First-principles data

ωB97X-D3(BJ) predicts that the product complex of the gas-phase protolysis Ru(CH2CHCH2)2(cod) + HCl → Ru(CH2CHCH2)(cod)Cl + CH3CHCH2 (singlet; cod: 1,5-cyclooctadiene) has an entropy with respect to the infinitely separated reactants (298 K, 1 bar) of -127.3 J/(mol K) and a net Hirshfeld charge on the first reactant moiety of 0.28 e.

ωB97X-D3(BJ) gives the product complex of the gas-phase silylation MoCl4 + Si2Cl6 → Mo(SiCl3)Cl3 + SiCl4 (triplet) an entropy with respect to the infinitely separated reactants (298 K, 1 bar) of -143.3 J/(mol K), a net Hirshfeld charge on the first reactant moiety of 0.02 e and a net spin population (α − β) on the first reactant moiety of 1.93.